Simulation summary

According to B3LYP-D4/C-PCM with no outer waters, aqueous-phase [Y(OH)(H₂O)₇]2+ (dodecahedral, singlet) has an Y–O(hydroxo) bond length of 2.164 Å, a shortest bond distance between yttrium and an aqua ligand of 2.419 Å and a maximum Y–O(water) bond length of 2.470 Å.